Computed values

HSE06 hybrid DFT run on hexagonal ZrTa2AlC2 (#194), point defect Hf_Zr, substituted fraction x = 1/8 finished: D(E) averaged from about 0.4 eV below to about 0.4 eV above E_F = 0.235 states/eV per atom
BEEF-vdW run on L12 Fe3Ge, point defect Pd_Ge, substituted fraction x = 1/8 finished: D(E) averaged from about 0.4 eV below to about 0.4 eV above E_F = 0.715 states/eV per atom, spin polarization ratio near the Fermi energy = -40.25 %, largest atomic spin magnetic moment = 2.364 Bohr magnetons
rSCAN run on rhombohedral MnFe (#166) finished: D(E) averaged from about 0.4 eV below to about 0.4 eV above E_F = 1.396 states/eV per atom, spin polarization ratio near the Fermi energy = -0.16 %, largest atomic spin magnetic moment = 2.546 Bohr magnetons
BEEF-vdW run on Pd3Ag4 (Immm) finished: D(E) averaged from about 0.4 eV below to about 0.4 eV above E_F = 0.451 states/eV per atom
SOGGA run on hexagonal CaYPd6 (#187), neutral point defect Ca_i, supercell of 24 atoms finished: D(E) averaged from about 0.4 eV below to about 0.4 eV above E_F = 0.453 states/eV per atom
rVV10 run on MnNb2S4Se2 (P3m1), Hf substituting for Nb (site 2 of 2), 1 in 8 (remark: not the ground state) finished: D(E) averaged from about 0.4 eV below to about 0.4 eV above E_F = 0.593 states/eV per atom, spin polarization ratio near the Fermi energy = -8.77 %, total spin magnetic moment of the cell = 14.24 Bohr magnetons, largest atomic spin magnetic moment = 2.780 Bohr magnetons
r2SCAN meta-GGA run on tetragonal ScIr2NiB (#123), neutral point defect V_B, supercell of 30 atoms finished: D(E) averaged from about 0.4 eV below to about 0.4 eV above E_F = 0.516 states/eV per atom
DFT-LDA run on orthorhombic Mg14YSn (#38) finished: D(E) averaged from about 0.4 eV below to about 0.4 eV above E_F = 0.482 states/eV per atom
HSE06 hybrid DFT run on trigonal TiTa2Ru6Al3 (#164), neutral point defect V_Ru (next to 4 Al and 4 Ta), supercell of 36 atoms finished: D(E) averaged from about 0.4 eV below to about 0.4 eV above E_F = 0.302 states/eV per atom
WC run on tetragonal Hf4Mn (#87), neutral point defect C_i, supercell of 25 atoms finished: D(E) averaged from about 0.4 eV below to about 0.4 eV above E_F = 0.962 states/eV per atom
MGGAC run on gamma′-Cu3Al, point defect Ga_Cu (site 1 of 2), substituted fraction x = 1/24 finished: D(E) averaged from about 0.4 eV below to about 0.4 eV above E_F = 0.289 states/eV per atom
DFT (PBEsol) run on Ti4As3 (I-43d), neutral As interstitial, 28-atom cell finished: D(E) averaged from about 0.4 eV below to about 0.4 eV above E_F = 0.737 states/eV per atom
HSE06 hybrid DFT run on Zr3ZnN (Cmcm), neutral Zr vacancy (15-fold site), 30-atom cell finished: D(E) averaged from about 0.4 eV below to about 0.4 eV above E_F = 0.482 states/eV per atom
HISS run on cubic PdW31 (#225) finished: D(E) averaged from about 0.4 eV below to about 0.4 eV above E_F = 0.305 states/eV per atom
mTASK run on tetragonal Sc2NbZn (#123), neutral point defect Sc_Nb, supercell of 32 atoms finished: D(E) averaged from about 0.4 eV below to about 0.4 eV above E_F = 0.726 states/eV per atom
HISS run on Hf5Si3 (P63/mcm), Sb substituting for Hf (15-fold site), 1 in 20 finished: D(E) averaged from about 0.4 eV below to about 0.4 eV above E_F = 0.413 states/eV per atom
r²SCAN+D3(BJ) run on trigonal SnPt3SSe7 (#156) finished: D(E) averaged from about 0.4 eV below to about 0.4 eV above E_F = 0.124 states/eV per atom
HSE06 hybrid DFT run on orthorhombic Ca3Pt2Rh2Ge4 (#71) finished: D(E) averaged from about 0.4 eV below to about 0.4 eV above E_F = 0.313 states/eV per atom
DFT (PBEsol) run on CaBi2RuO6 (R3) finished: D(E) averaged from about 0.4 eV below to about 0.4 eV above E_F = 0.367 states/eV per atom, spin polarization ratio near the Fermi energy = -68.74 %, largest atomic spin magnetic moment = 1.135 Bohr magnetons
r2SCAN meta-GGA run on rhombohedral Mn5Al8 (#160), point defect Si_Al (next to 8 Al and 3 Mn), substituted fraction x = 1/16 (remark: doubtful) finished: D(E) averaged from about 0.4 eV below to about 0.4 eV above E_F = 0.535 states/eV per atom, spin polarization ratio near the Fermi energy = -22.38 %, total spin magnetic moment of the cell = 15.6 Bohr magnetons, largest atomic spin magnetic moment = 2.631 Bohr magnetons
SG4 run on rhombohedral Mg4ZrNb3N8 (#166), point defect Pb_Nb, substituted fraction x = 1/6 finished: D(E) averaged from about 0.4 eV below to about 0.4 eV above E_F = 0.280 states/eV per atom
BEEF-vdW run on monoclinic NiPt (#12), neutral point defect V_Pt (next to 8 Ni and 4 Pt), supercell of 32 atoms finished: D(E) averaged from about 0.4 eV below to about 0.4 eV above E_F = 1.430 states/eV per atom, spin polarization ratio near the Fermi energy = -47.85 %, total spin magnetic moment of the cell = 16.32 Bohr magnetons, largest atomic spin magnetic moment = 0.821 Bohr magnetons
optB88-vdW run on Cs2OsCl4Br2 (I4/mmm), neutral Os vacancy, 36-atom cell finished: D(E) averaged from about 0.4 eV below to about 0.4 eV above E_F = 0.773 states/eV per atom, spin polarization ratio near the Fermi energy = 0.01 %, total spin magnetic moment of the cell = 7.767 Bohr magnetons, largest atomic spin magnetic moment = 1.625 Bohr magnetons
r²SCAN+rVV10 run on trigonal TaTi2SiC4 (#156), point defect B_C (next to 3 Si and 1 Ta), substituted fraction x = 1/16 finished: D(E) averaged from about 0.4 eV below to about 0.4 eV above E_F = 0.227 states/eV per atom
DFT-LDA run on tetragonal Sr2Mg5In3 (#115) finished: D(E) averaged from about 0.4 eV below to about 0.4 eV above E_F = 0.473 states/eV per atom
MS1 run on rhombohedral perovskite LaCuO3 finished: D(E) averaged from about 0.4 eV below to about 0.4 eV above E_F = 0.241 states/eV per atom
HSE06 hybrid DFT run on AlB2 (P6/mmm) finished: D(E) averaged from about 0.4 eV below to about 0.4 eV above E_F = 0.096 states/eV per atom
HSEsol run on Cr3Si-type Mo3Si finished: D(E) averaged from about 0.4 eV below to about 0.4 eV above E_F = 0.390 states/eV per atom
DFT (PBEsol) run on trigonal RhCoNiAl3 (#156), point defect In_Al (next to 6 Al, 3 Co, 2 Ni and 3 Rh), doped with 5.56% indium finished: D(E) averaged from about 0.4 eV below to about 0.4 eV above E_F = 0.571 states/eV per atom, spin polarization ratio near the Fermi energy = 1.14 %, largest atomic spin magnetic moment = 0.433 Bohr magnetons
HSE06 hybrid DFT run on tetragonal ZrTi5N6 (#123), neutral point defect V_N (site 2 of 4), supercell of 48 atoms finished: D(E) averaged from about 0.4 eV below to about 0.4 eV above E_F = 0.344 states/eV per atom
HISS run on monoclinic Cu2In2Sb (#12), point defect Pt_Cu, substituted fraction x = 1/12 finished: D(E) averaged from about 0.4 eV below to about 0.4 eV above E_F = 0.312 states/eV per atom
r2SCAN meta-GGA run on monoclinic Ca3PdZn8 (#12) finished: D(E) averaged from about 0.4 eV below to about 0.4 eV above E_F = 0.396 states/eV per atom